First-principles data

amorphous SiO2 surface with 4.1 OH groups per nm², band of the O-H stretch of hydrogen-bonded OH bonded to Si (one mode per cell) at the reacting site before the step O-H* + O-Ru(EtCp)* → (O)2Ru* + EtCpH (earlier: Ru(EtCp)(dmpd) binds at O-H and loses dmpd as Hdmpd; dmpd = 2,4-dimethylpentadienyl), lateral cell size 1.5 nm² by PBEsol (remark: such values missed their lab check in r2SCAN+rVV10; one small patch, and a learned potential made the glass) → harmonic vibrational frequency 2520 1/cm